B2 HfCo (110), 8.9 Å slab by DFT-PBE (remark: doubtful) => total magnetic moment per atom 0.1 Bohr magnetons per atom
TlGaSSe (space group P3m1, #156), 2D form, 1 layer thick by SevenNet-0+D3(BJ) (machine-learned potential) => energy of cleavage 0.4 J/m²
Pb5Se3Te2 (space group C2/m) by DFT-PBEsol => length of lattice vector a 7.638 angstrom, lattice constant b 4.410 angstrom, c-axis length 18.17 angstrom
HfZrTa2Nb2N6 (space group Cm) by MACE-MPA-0 (machine-learned potential) => Voigt–Reuss–Hill shear modulus 163.0 GPa, VRH-averaged elastic modulus E 417.3 GPa, maximum phonon frequency at Γ (simulation cell) 634.6 cm⁻¹, formation energy referenced to the Cm phases of HfTaNbN$_3$ and ZrTaNbN$_3$ -6.515 meV/atom, Poisson's ratio ν$_H$ in the Hill approximation 0.280, polycrystalline longitudinal sound velocity 6.907 km/s
CdSnPAs (space group R3m), (11-20) surface, 8.5 Å film by DFT-PBE (remark: doubtful: it includes the strain energy of another functional's geometry) => surface energy σ 0.3 J/m²
bcc V (110), 12.7 Å slab by DFT-PBEsol => electron work function 4.8 eV [measured: V (Im-3m): work function 4.28 eV]
HfNbVTiO$_8$ (space group Pmmm, #47) by DFT-PBE => DOS within ~0.4 eV of E$_F$ 0.381 states/eV per atom, spin polarisation near the Fermi level 70.23 %, largest atomic spin magnetic moment 1.188 Bohr magnetons
MgCd$_2$ZnTe$_2$Se$_2$ (space group P1, #1) by DFT-PBEsol => mass density 5.206 g/cm3, average distance from each atom to its closest neighbor 2.563 angstrom, length of lattice vector a 6.146 angstrom, lattice constant b 6.151 angstrom, c-axis length 7.500 angstrom, mean Te–neighbor distance (4 nearest neighbors) 2.750 angstrom